Computed values

In7SnPb intermetallic (P312, no. 149) | r²SCAN+SOC | formation energy from the elements: 0.03 eV atom⁻¹
NaSrScF6 (sodium strontium scandium fluoride) (P312, no. 149) | PET-MAD-S 1.6 (machine-learned potential) (remark: without LO-TO splitting) | top zone-centre optical mode: 509 cm⁻¹
copper zinc silicon sulfide (Cu2ZnSiS4) (Pmn2_1, no. 31), (001) biaxial strain, ε = +0.75% | DD-RSH-CAM | computed band gap: 3.26 eV [observed: unstrained Cu2ZnSiS4 (wurtz-stannite, Pmn21): band gap 3.1 eV (indirect, E parallel to c, extrapolated to 0 K)]
Ga3PAsSb (Imm2) | GGA-PBEsol (remark: doubtful: the gap is so narrow that the bands may be inverted) | electron effective mass: 0.03 m₀
TiTa4Mo intermetallic (P-1, no. 2) | HSE | computed band gap: 0.00 eV
Ti4Co2AlGa5 (I4mm) | GGA-PBEsol | formation energy from the elements: -0.47 eV atom⁻¹
GeSi7C2 (R3m), at 2 GPa | GGA-PBEsol | atomic volume: 15.9 Å³ per atom
calcium magnesium oxide (CaMgO2) (P4/nmm, no. 129) | evGW0@r²SCAN | computed smallest valence-to-conduction band gap at the same k-point: 5.329 eV
BaLaMnO4 (I4mm) | MGGAC | computed band gap: 0.00 eV
CsRbAuSb (cesium rubidium gold antimonide) (P2_1/m, no. 11) | GGA-PBEsol (remark: without LO-TO splitting) | top zone-centre optical mode: 178 cm⁻¹
MgCu2HfTe4 (magnesium copper hafnium telluride) (I-42m, no. 121) | optB86b-vdW (remark: doubtful: it includes the strain energy of another functional's geometry) | formation energy from the elements: -0.37 eV atom⁻¹
KYS2 (potassium yttrium sulfide) (P-3m1, no. 164) | HSE | formation energy from the elements: -2.04 eV atom⁻¹
Na2YSbO4 (P2/m, no. 10) | GGA-PBEsol | directional harmonic mean hole mass ⟨1/m_h*⟩⁻¹: 0.955 m₀ | VRH shear modulus G: 47.44 GPa | Hill-averaged Young's modulus: 119.8 GPa | Poisson's ratio (Voigt–Reuss–Hill average): 0.263 | longitudinal sound velocity v_l (polycrystalline): 5.548 km/s
Ca2IrRhN2 (calcium iridium rhodium nitride) (Pmmm, no. 47) | GGA-PBEsol | atomic volume: 15.7 Å³ per atom
ZrNi2Zn3 intermetallic (P6/mmm, no. 191) | r²SCAN | density of states within about 0.2 eV of the Fermi energy: 0.651 states/eV per atom | direction-averaged Drude plasma frequency: 4.444 eV | intraband plasma frequency ω_p (E ∥ ab): 3.749 eV | ħω_p,c: 5.580 eV | direction-averaged ρλ: 10.76 10⁻¹⁶ Ω m² | product of resistivity and electron mean free path in the ab plane: 12.90 10⁻¹⁶ Ω m²
sodium tellurate (Na2TeO4) (I-42m, no. 121) | GGA-PBEsol | low-frequency dielectric constant: 4.3